DFT results

1. rhombohedral SnTa3P6O24 (space group R3, #146): r2SCAN n(P 3p) per atom summed over filled states 1.0, band center ε_3p − E_VBM of occupied P states -9.43 eV, n(O 2p) per atom summed over filled states 4.7, band center ε_2p − E_VBM of occupied O states -6.94 eV
2. LiSrTa2O6(OH) (space group Ama2): r2SCAN energy spacing of the two uppermost valence bands 0.01 eV
3. Ce2O(AsO4)2 (space group Cmce): HSE06 theoretical bandgap energy 3.81 eV
4. orthorhombic CuCa2Si (space group Amm2, #38): r2SCAN n(Cu 3d) per atom summed over filled states 9.8, mean energy of the filled copper 3d states measured from the Fermi level -3.39 eV, n(Si 3p) per atom summed over filled states 4.1, mean energy of the filled silicon 3p states measured from the Fermi level -2.22 eV
5. monoclinic Sn2La5O12 (space group C2/m, #12): r2SCAN N_5d(EF) of La in states/(eV·La atom) 0.038, N_4f(EF) of La in states/(eV·La atom) 0.051, N_5s(EF) of Sn in states/(eV·Sn atom) 0.001, N_5p(EF) of Sn in states/(eV·Sn atom) 0.005, N_2p(EF) of O in states/(eV·O atom) 0.74
6. orthorhombic AgCu2Ca6 (space group Immm, #71): r2SCAN ρλ along the worst axis 28.8 ×10⁻¹⁶ Ω m²
7. monoclinic IrLiF5 (space group C2/c, #15): r2SCAN me* 26.00 m0
8. hexagonal AuMg3 (space group P6_3/mmc, #194): r2SCAN N_5d(EF) of Au in states/(eV·Au atom) 0.024